DFT results

With rev-vdW-DF2, we obtain for the band of the symmetric Zn-F stretch of F bonded to three Zn (mixed with the motion of the slab's own bonds; 6 modes per cell) on fluorinated wurtzite ZnO(0001), with 5.6 bridging F per nm² (1.1 nm² cell) (remark: the slab has an unscreened polarization field) an avg. bond length (stretching bonds) of 2.156 Å.
With optB88-vdW//rev-vdW-DF2, we obtain for HI/RuSi(110) (CsCl-type, Ru/Si-terminated) (remark: the same calculation in rev-vdW-DF2 missed its lab check on binding energies) a Gibbs adsorption energy within the harmonic approximation at 200 °C and 10 Pa of 0.52 eV, a Gibbs adsorption energy within the harmonic approximation at 300 °C and 10 Pa of 0.74 eV and a Gibbs adsorption energy within the harmonic approximation at 400 °C and 10 Pa of 0.95 eV.
With B2GP-PLYP-D3(BJ)//ωB97X-D3(BJ), we obtain for gaseous Zr(OMe)4 (name: tetramethoxozirconium) (remark: not checked against measurements) an IE_v of 9.59 eV and an adiabatic IP of 9.04 eV.
Calculations on a single H atom inserted into amorphous Ta36Si14N50 (in one cell, at the most stable site, with nearby atoms Ta 1.85, Ta 1.86, N 2.39 Å away) with DFT (r2SCAN) (remark: a learned potential made the glass) yield a vibration frequency of the softest of the three hydrogen modes in a static host of 936 cm^-1, an intermediate of the three vibrational eigenfrequencies of the H atom in a static host of 1305 cm^-1 and a hydrogen vibrational wavenumber in the fixed host (highest of three modes) of 1652 cm^-1.
Calculations on interstitial F in amorphous In-Zn oxide (In:Zn = 1:1) (at a site where it rests at charge -1 as a fluoride ion, with F bonded to Zn at 2.04 Å, Zn at 2.09 Å, In at 2.16 Å, Fermi level at the conduction band minimum, against ½F2) with hybrid DFT (HSE06) (remark: a learned potential made the glass; not checked against measurements; one site in one model; includes a lasting rearrangement of the glass) yield a formation energy in charge state -1 of -2.96 eV.
Calculations on PH3 on O-precovered Ir(111) (quarter monolayer, fcc hollows, 2×2 periodicity) (coverage 0.98 per nm², reacted: split into PH (on Ir and O), OH (with O from the surface, unbound) and H (on Ir), 2 P-H bonds opened) with vdW-DF2 (remark: not checked against measurements; other products may be lower) yield an energy of reactive adsorption from the gas phase, negative for exothermic adsorption of -1.95 eV.
Calculations on an O atom (bonded to 1 In and 3 Zn; 3.35 Å from the defect) at interstitial H (charge +1; as a hydroxyl; nearest metals Zn at 2.3 Å, In at 2.3 Å, Zn at 2.4 Å, Ga at 2.7 Å and Zn at 3.0 Å) in amorphous indium gallium zinc oxide with an atomic ratio of In:Ga:Zn = 2:1:3 with DFT (r2SCAN) (remark: not checked against measurements; a learned potential made the glass; without the cell's charged background, about 0.2 eV higher per unit of positive charge; with the core hole its sign may differ) yield an initial-state ΔBE(O 1s) vs. the O mean in the defect-free film of 0.13 eV and an initial-state O 1s core-level binding energy shift relative to the same atom in the defect-free structure of 0.14 eV.
Calculations on dissociative electron attachment to gas-phase RuCl2(CO)2 yielding Cl⁻ and RuCl(CO)2 with PBE0-D3(BJ)//ωB97X-D3(BJ) (remark: not checked against measurements) yield an Eth (thermochemical, 0 K) of -0.69 eV.
With HSE06 on r2SCAN geometries, we obtain for an In atom (with a share of the trapped electrons; neighbours O at 2.08, 2.09, 2.14 and 2.14 Å; H at 1.98 Å; nearest metal Zn at 3.11 Å; 1.98 Å from the defect) at an O vacancy holding one H (charge -1; as H on metal; the missing O was bonded to 3 In and 1 Zn; nearest metals In at 1.7 Å, In at 2.1 Å, In at 2.5 Å, In at 2.7 Å and Zn at 3.7 Å) in amorphous indium gallium zinc oxide with an atomic ratio of In:Ga:Zn = 3:1:2 (remark: such values missed their lab check, which had only other elements; a learned potential made the glass; it may ionize in a larger cell; metals trap two of the electrons, and in HSE06 such forms are almost never as stable as charge +1) a nuclear quadrupole interaction constant C_Q(¹¹⁵In) of -144 MHz and a ηQ of 0.48.
With LAK on r2SCAN geometries, we obtain for an In atom (neighbours O at 2.09, 2.15, 2.24, 2.26, 2.37 and 2.38 Å; nearest metal Ga at 3.11 Å; 5.3 Å from the defect) at an O vacancy (charge +1; the missing O was bonded to 1 In and 2 Ga; nearest metals Ga at 1.7 Å, Ga at 1.9 Å, In at 2.6 Å, Ga at 3.1 Å and Zn at 3.4 Å) in amorphous indium gallium zinc oxide with an atomic ratio of In:Ga:Zn = 2:1:2 (remark: not checked against measurements; a learned potential made the glass; the isotropic part lacks core polarization; this form is never the stable one in HSE06) an isotropic ¹¹⁵In HFCC of 35.0 MHz, a smallest-magnitude principal value of the ¹¹⁵In hyperfine tensor of 33.2 MHz, a ¹¹⁵In hyperfine coupling tensor principal component (intermediate in magnitude) of 33.4 MHz and a principal hyperfine parameter Aii of ¹¹⁵In (largest in magnitude) of 38.5 MHz.
Calculations on an O atom (bonded to 1 Ga and 3 Zn; 3.93 Å from the defect) at interstitial H (charge +1; as a hydroxyl; nearest metals Ga at 2.3 Å, Zn at 2.5 Å, Zn at 2.7 Å, In at 2.8 Å and In at 3.5 Å) in amorphous InGaZnO4 (cooled at 270 K/ps) with DFT (r2SCAN) (remark: such values missed their lab check; a learned potential made the glass; includes a lasting rearrangement of the glass) yield an oxygen-17 quadrupolar coupling C_Q of -2.80 MHz and a ηQ of 0.47.
Calculations on the gas-phase reaction GeH3(CF3) → GeH3 + CF3 with ωB97M-V//PBE0-D3(BJ) yield a bond dissociation energy at 298 K (as an enthalpy) of 321.3 kJ mol⁻¹, a ΔG_rxn at 298 K and 1 bar of 271 kJ mol⁻¹, a ΔG_rxn at 500 K and 1 bar of 237 kJ mol⁻¹ and a ΔG_rxn at 700 K and 1 bar of 204 kJ mol⁻¹.
Calculations on the Zn(Si)-Fe(i) associate in Si (charge 0, spin 2, about Cs symmetry, nucleus: Fe with 1 Zn at 2.41 Å and 9 Si at 2.48 to 2.91 Å, part of the defect and with the most spin) with hybrid DFT (HSE06) (remark: transition-metal guests' couplings missed their lab check; the orbital term is left out, and may be large) yield an A_iso(⁵⁷Fe) of -11.8 MHz and an iron-57 axial hyperfine constant (A∥ − A_iso)/2 of -3.04 MHz.
With r2SCAN-D4//ωB97X-D3(BJ), we obtain for the gas-phase dissociative ionization e⁻ + SiCl3(NEtMe) → SiCl2(NEtMe)⁺ + Cl + 2 e⁻ (remark: not checked against measurements) an Eth (thermochemical, 0 K) of 11.27 eV.
Calculations on a free pair of neutral manganese and iron atoms (lowest of the calculated electronic states) with scalar-relativistic r2SCAN yield a HOMO energy at 0.2 Å of -5.42 eV, a HOMO energy at 0.25 Å of -4.40 eV, a HOMO energy at 0.3 Å of -4.34 eV, a HOMO energy at 0.35 Å of -3.68 eV, a HOMO energy at 0.4 Å of -4.83 eV and a HOMO energy at 0.45 Å of -4.86 eV.
With a collision-limit estimate on PBE0-D3(BJ), we obtain for the gas-phase reaction In(NH2)3 → In(NH2)2 + NH2 (remark: not checked against measurements) a log10 of the upper limit to the high-pressure-limit rate constant (s⁻¹) at 200 °C of -12.9, a log10 of the upper limit to the high-pressure-limit rate constant (s⁻¹) at 300 °C of -7.5 and a log10 of the upper limit to the high-pressure-limit rate constant (s⁻¹) at 400 °C of -3.6.